Li2CdSiTe4 (I-42m) was studied in PBEsol (remark: doubtful), where its average electron effective mass equals 0.16 m0.
Within PBEsol, MgHg2S3 (Cc) (remark: doubtful: it relaxed to a cell whose proportions differ from the given one's by over 8%) is found to have an average electron effective mass of 0.09 m0.
Cs2SF2Br4 (I4/mmm) was studied in HSE06, where its average electron effective mass equals 0.73 m0.
C18H12N4 (P-1) (at 1 GPa) was studied in r²SCAN+D3(BJ), where its average electron effective mass equals 0.99 m0.
RbKZnTe (F-43m) was studied in r2SCAN, where its average electron effective mass equals 0.42 m0.
Cd3MgS2Te2 (Pmm2) (+0.8% biaxial strain in the (100) plane) was studied in BLYP+D3, where its average electron effective mass equals 0.11 m0.
In the lab, unstrained Nb2O5 (phase not stated) shows an electron mass of 3 m_e (density-of-states). R-Nb2O5 (+2.4% uniaxial strain along [001], other dimensions held) was studied in PBEsol, where its average electron effective mass equals 0.71 m0.
Within r2SCAN, In3AlGaP2As3 (Pm) (-2.4% uniaxial strain along [001]) is found to have an average electron effective mass of 0.10 m0.
Within HSE12s, ScIn3C3 (P63/mmc) is found to have an average electron effective mass of 0.14 m0.
Te2Se (P63mc) (-1.5% uniaxial strain along [0001]) was studied in LDA, where its average electron effective mass equals 0.11 m0.
C8H7BrO2 (P-1) was studied in HSE06+D3 (remark: doubtful), where its average electron effective mass equals 6.68 m0.
When unstrained BaO (phase not stated) is measured, the electron mass is 0.86 m_e (500 to 700 K, polaron, Hall mobility). NiAs-type BaO (-3% biaxial strain in the (10-10) plane, other dimensions held) was studied in PBEsol (remark: doubtful), where its average electron effective mass equals 0.50 m0.
MgPb2ZnTe4 (Pmm2) was studied in AM05, where its average electron effective mass equals 0.29 m0.
Within r²SCAN+D3(BJ), La2SnBr2 (R-3m) is found to have an average electron effective mass of 0.39 m0.
Within SCAN, CaSeO4 (I41/a) (on the lattice of CaMoO4) is found to have an average electron effective mass of 0.53 m0.
Mg2SnCdS4 (C2/m) was studied in LDA, where its average electron effective mass equals 0.30 m0.
Within mBEEF, 1T-Sc2CCl2 (P-3m1) is found to have an average electron effective mass of 0.62 m0.
Within r²SCAN+D3(BJ), Sr3Bi2Te6 (R-3m) is found to have an average electron effective mass of 0.25 m0.
Within rVV10, β-acetonitrile (C2H3N) (Cmc21) (at 6 GPa) is found to have an average electron effective mass of 0.90 m0.
Within PBEsol, NaMgSb (P4/nmm) (-2% uniaxial strain along [110]) is found to have an average electron effective mass of 0.39 m0.
C4H5ClN2O4 (P21/c) (at 6 GPa) was studied in LDA, where its average electron effective mass equals 2.08 m0.
Within rVV10, CH7Ga3O (P-1) (-3.6% biaxial strain in the (010) plane, other dimensions held) (remark: doubtful) is found to have an average electron effective mass of 1.13 m0.
Within r2SCAN, Sr3In3Ge2NbO14 (P321) is found to have an average electron effective mass of 0.49 m0.
SnTiBr6 (C2/m) was studied in TASK (remark: doubtful), where its average electron effective mass equals 0.96 m0.
Within AK13, WSe2 (P-6m2) (at 2 GPa) is found to have an average electron effective mass of 0.68 m0.
In6MoO12 (R-3) was studied in HSE06 (remark: doubtful), where its average electron effective mass equals 0.30 m0.
C7H5Br2NO2 (P-1) (-1% uniaxial strain along [001]) was studied in rVV10 (remark: doubtful), where its average electron effective mass equals 5.29 m0.
HgZn5Te6 (P3m1) was studied in PBEsol, where its average electron effective mass equals 0.06 m0.
Within LDA, Sn3Br4I2 (P-3m1) (+1% biaxial strain in the (0001) plane) is found to have an average electron effective mass of 0.54 m0.
C10H8N2S2 (P21/c) was studied in r²SCAN+D3(BJ), where its average electron effective mass equals 1.68 m0.
Within r²SCAN+D3(BJ)-ATM, C6H9N3S2 (P21) (+1.2% biaxial strain in the (001) plane) is found to have an average electron effective mass of 2.60 m0.
Within PBEsol, B5SbAs4 (R3m) is found to have an average electron effective mass of 0.30 m0.